Task: estimate the r2SCAN result for Cu at the Ru(0001)/TiN(111) coincidence interface with Ti-terminated TiN (solute coverage 1 atom per 1.01 nm², 16:13 coincidence cell, 13.9° rotation, TiN strained 0.3% and 0.3%) (remark: not checked against measurements; an idealized interface, with no sites tried inside the TiN).
Answer: min E_seg vs. substitutional solute in bulk Ru (E_seg < 0: segregation favored) -0.62 eV

Q: What does r2SCAN give for Sc at the (10-12)[1-210] symmetric tilt grain boundary in hcp Ru (substituting for Ru 1.9 Å from the boundary plane, one solute atom per 0.69 nm²) (remark: this method missed its lab check)?
A: The E_seg vs. substitutional solute in bulk Ru (E_seg < 0: segregation favored) is -0.19 eV.

Q: What does RPBE give for Ta at the coincidence-lattice interface of Ru(0001) on Ti(0001) (1 solute per 1.01 nm², 16:13 surface unit cell match, twist angle 13.9°, Ti strain 2.2% and 2.2%) (remark: not checked against measurements; an idealized interface, with no sites tried inside the Ti)?
A: The min E_seg vs. substitutional solute in bulk Ru (E_seg < 0: segregation favored) is -0.22 eV.

Q: What does RPBE give for Zn at the coincidence interface of Ru(0001) with β-Si3N4(0001) (solute coverage 1 atom per 1.58 nm², 25:3 coincidence cell, 30° rotation, Si3N4 strained 2.6% and 2.6%) (remark: not checked against measurements; an idealized interface, with no sites tried inside the Si3N4)?
A: The min E_seg vs. substitutional solute in bulk Ru (E_seg < 0: segregation favored) is -1.12 eV.

Q: What does r2SCAN give for Al at the Ru(0001)/Ta-terminated WC-type TaN(0001) coincidence interface (substituting on the most open Ru site, one solute atom per 1.01 nm², matched at 16:13 surface cells, rotated by 13.9°, TaN strained by 2.2% and 2.2%) (remark: not checked against measurements; an idealized interface, with no sites tried inside the TaN)?
A: The E_seg vs. substitutional solute in bulk Ru (E_seg < 0: segregation favored) is -0.25 eV.

Task: estimate the RPBE result for Zn solute at the Ru(0001)∥bcc-Ta(110) CSL interface (1 solute per 0.76 nm², 6:5 surface unit cell match, twist angle 19.5°, Ta strain 0.2% and -1.8%) (remark: not checked against measurements; an idealized interface, with no sites tried inside the Ta).
Answer: min E_seg vs. substitutional solute in bulk Ru (E_seg < 0: segregation favored) -0.36 eV

Q: What does r2SCAN give for Mo at the coincidence interface of Ru(0001) with Al-terminated α-Al2O3(0001) (solute coverage 1 atom per 0.76 nm², 3:1 coincidence cell, 30° rotation, Al2O3 strained -1.6% and -1.6%) (remark: not checked against measurements; an idealized interface, with no sites tried inside the Al2O3; the cell's two interfaces act on each other across the thin layer)?
A: The min E_seg vs. substitutional solute in bulk Ru (E_seg < 0: segregation favored) is -0.37 eV.